First-principles data

| Formula | Case | Method | Piezoelectric modulus d$_{33}$ [pm/V] | Piezoelectric modulus d$_{31}$ [pm/V] | Piezoelectric modulus d$_{15}$ [pm/V] | d33,f (clamped film, along c) [pm/V] |
|---|---|---|---|---|---|---|
| wurtzite AlN with Sc on 12.5% of the cation sites | stress-free, one quasi-random Al42Sc6N48 cell, single domain | r²SCAN+rVV10 | 8.6 | -3.4 | -2.6 | 5.96 |